We ran HSE06 on substitutional Zn on an Hf site near the amorphous HfO2/amorphous In3GaZn2O8 interface (within a-HfO2, 2.0 Å beyond interface 1, first shell of 8 O) (remark: one site in one model; includes a wider rearrangement of the stack; involves a charge at which the stack's own anions bond to each other; not converged with the cell's size; this method missed its lab check) and found that its (+2/0) charge transition level above the a-In3GaZn2O8 VBM is 1.22 eV, its trap depth below the conduction band of amorphous In3GaZn2O8, +2/0 transition is 1.04 eV, its (+2/0) charge transition level above the a-HfO2 VBM is 1.66 eV, its trap depth below the conduction band of amorphous HfO2, +2/0 transition is 3.90 eV, its (0/-2) charge transition level above the a-In3GaZn2O8 VBM is 1.54 eV and its trap depth below the conduction band of amorphous In3GaZn2O8, 0/-2 transition is 0.72 eV.
We ran HISS on interstitial O near the interface of amorphous Al2O3 on amorphous In3GaZn2O8 (2.5 Å into the amorphous In3GaZn2O8 from interface 2, bonded to 1 Ga + 2 In + 1 Zn at charge +1, bonded to 3 In + 1 Zn at charge -2) (remark: one site in one model; one charge is only metastable; the glass itself may hold the carrier; not converged with the cell's size; the same calculation in HSE06 missed its lab check) and found that its (0/-1) charge transition level above the a-In3GaZn2O8 VBM is 3.20 eV.